DFT results

crystal, symmetry, functional, result
K₂Ca₂NpO₆, C2/m, r2SCAN shifted to the HSE06 gap, refractive index at 589 nm (perpendicular to the ab plane) 1.73; refractive index at 589 nm (along a) 1.82; refractive index at 589 nm (along b) 1.84
TmBi₂O₄Br, P4/mmm, r2SCAN shifted to the HSE06 gap, refractive index at 589 nm (across c) 2.39; refractive index at 589 nm (along c) 2.31
SrSc₂Te₄, Pnma, r2SCAN+rVV10 shifted to the HSE06 gap, refractive index at 589 nm (along a) 3.68; refractive index at 589 nm (along b) 3.95; refractive index at 589 nm (along c) 3.94
RbAl(SeO₄)₂, P-3m1, r2SCAN shifted to the HSE06 gap, refractive index at 589 nm (across c) 1.62; refractive index at 589 nm (along c) 1.61
Tl₂TeAt₄, I4/mmm, r2SCAN+rVV10 shifted to the HSE06 gap, refractive index at 589 nm (across c) 3.96; refractive index at 589 nm (along c) 2.49
SmCuW₂O₈, P-1, r2SCAN shifted to the HSE06 gap, refractive index at 589 nm (nearly perpendicular to the ab plane) 2.19; refractive index at 589 nm (at 17° from b) 2.36; refractive index at 589 nm (at 20° from a) 2.48
C₁₇H₁₃ClN₂O, P-1, r2SCAN+rVV10 shifted to the HSE06 gap, refractive index at 589 nm (at 50° from b) 1.70; refractive index at 589 nm (at 19° from c) 1.96; refractive index at 589 nm (at 23° from a) 2.13
BaBi₂F₈, C2/m, r2SCAN shifted to the HSE06 gap, refractive index at 589 nm (at 43° from c) 1.75; refractive index at 589 nm (at 32° from a) 1.77; refractive index at 589 nm (along b) 1.77
CaMnO3, Cmcm, r2SCAN+U shifted to the HSE06 gap, refractive index at 589 nm (along a) 2.56; refractive index at 589 nm (along b) 2.34; refractive index at 589 nm (along c) 2.62
Mg₃AsP, P2₁/m, r2SCAN+rVV10 shifted to the HSE06 gap, refractive index at 589 nm (at 33° from a) 2.77; refractive index at 589 nm (at 29° from c) 2.84; refractive index at 589 nm (along b) 2.84
Fe4B6O12S, Cm, r2SCAN+U shifted to the HSE06 gap, refractive index at 589 nm (at 53° from c) 1.85; refractive index at 589 nm (at 28° from b) 1.86; refractive index at 589 nm (at 34° from a) 1.87
tricadmium tellurate, R-3, r2SCAN shifted to the HSE06 gap, refractive index at 589 nm (across c) 2.02; refractive index at 589 nm (along c) 2.01
NaLiUF₆, P4₂nm, r2SCAN+U shifted to the HSE06 gap, refractive index at 589 nm (across c) 1.48; refractive index at 589 nm (along c) 1.51
Ba₂VN₃, Cmce, r2SCAN shifted to the HSE06 gap, refractive index at 589 nm (along a) 2.77; refractive index at 589 nm (along b) 2.76; refractive index at 589 nm (along c) 2.82
Na₅HfAs₃, P2₁/c, r2SCAN shifted to the HSE06 gap, refractive index at 589 nm (at 21° from c) 2.99; refractive index at 589 nm (at 52° from a) 3.10; refractive index at 589 nm (along b) 3.65
C16H22N4NiO10S2, P-1, r2SCAN+rVV10 shifted to the HSE06 gap, refractive index at 589 nm (at 53° from b) 1.64; refractive index at 589 nm (at 32° from c) 1.79; refractive index at 589 nm (at 29° from a) 1.83
sodium ferrate(VI), Cmcm, r2SCAN+U shifted to the HSE06 gap, refractive index at 589 nm (along a) 2.08; refractive index at 589 nm (along b) 2.11; refractive index at 589 nm (along c) 2.10
CoIn₂GeO₆, R3, r2SCAN+U shifted to the HSE06 gap, refractive index at 589 nm (across c) 2.08; refractive index at 589 nm (along c) 2.02
C₇H₇NO₅, P2₁/c, r2SCAN+rVV10 shifted to the HSE06 gap, refractive index at 589 nm (at 17° from a) 1.62; refractive index at 589 nm (along b) 1.67; refractive index at 589 nm (at 18° from c) 1.76
Li₃ClF₂, Immm, r2SCAN shifted to the HSE06 gap, refractive index at 589 nm (along a) 1.57; refractive index at 589 nm (along b) 1.56; refractive index at 589 nm (along c) 1.54
SrTmSi₄N₇, P6₃mc, r2SCAN shifted to the HSE06 gap, refractive index at 589 nm (across c) 2.15; refractive index at 589 nm (along c) 2.16
CsCdRhF₆, Imma, r2SCAN shifted to the HSE06 gap, refractive index at 589 nm (along a) 1.68; refractive index at 589 nm (along b) 1.59; refractive index at 589 nm (along c) 1.59
Cs2K3OsO6, C2/m, r2SCAN shifted to the HSE06 gap, refractive index at 589 nm (along b) 1.72; refractive index at 589 nm (at 27° from a) 1.97; refractive index at 589 nm (at 49° from c) 2.22
B2Cl4, Pbca, r2SCAN+rVV10 shifted to the HSE06 gap, refractive index at 589 nm (along a) 1.72; refractive index at 589 nm (along b) 1.75; refractive index at 589 nm (along c) 1.88